| crystal | symmetry | theory | DD-r2SCANH minimum direct gap minus fundamental gap [eV] |
|---|---|---|---|
| monoclinic BaZnB2O5 | C2, monoclinic | DD-r²SCANH with spin-orbit coupling | 0.46 |